First-principles data

Within r²SCAN, trigonal silicon(IV) oxide in P3121 (α-quartz prototype, biaxial tensile loading, ε_xx = ε_yy, σ_zz = 0, z ⊥ (11-20)) is found to have a length of the most stretched Si–O bond at 14% biaxial strain of 1.687 angstrom, a length of the most stretched Si–O bond at 16% biaxial strain of 1.705 angstrom, a length of the most stretched Si–O bond at 18% biaxial strain of 1.725 angstrom, a length of the most stretched Si–O bond at 20% biaxial strain of 1.747 angstrom, a length of the most stretched Si–O bond at 22% biaxial strain of 1.769 angstrom and a length of the most stretched Si–O bond at 24% biaxial strain of 1.794 angstrom.